First-principles data

1. amorphous SiO2 with a surface OH density of 4.1 nm⁻², band of the Si-O stretch of OH bonded to Si (mixed with the antisymmetric Si-O stretch of O bonded to two Si; the lower in wavenumber of 2 such; 2 modes per cell) at the reacting site after the step O-H* + O-SiMe2(NMe2)* → (O)2SiMe2* + HNMe2 (earlier: SiMe2(NMe2)2 binds at O-H and loses NMe2 as HNMe2), simulation cell of 1.5 nm²: DFT-PBEsol (remark: such values missed their lab check in r2SCAN+rVV10; one small patch, and a learned potential made the glass; the product may have lower forms) intensity-weighted ⟨ν̃_harm⟩ 966 cm-1